Co5PtNi2 in I4/mmm by PBEsol -> ΔH_mix relative to Co3Ni (Pm-3m) and Pt3Ni (Pm-3m) -1.39 meV per atom, Poisson's ratio (Voigt–Reuss–Hill average) 0.277, polycrystalline longitudinal sound velocity 5.979 km s⁻¹, polycrystalline shear wave velocity 3.318 km s⁻¹, Θ_D (elastic) 493.1 K